Simulation summary

- gaseous SbCl3(NMe3), name: trichloro(trimethylamine)antimony: binary-encounter-Bethe (BEB) theory on Hartree-Fock orbitals with an ωB97M-V threshold (remark: not checked against measurements) total electron-impact ionization cross section at 70 eV 23.3 Å², total electron-impact ionization cross section at 100 eV 22.5 Å², total electron-impact ionization cross section at 200 eV 17.5 Å², total electron-impact ionization cross section at 500 eV 10.1 Å², total electron-impact ionization cross section at 1000 eV 6.08 Å²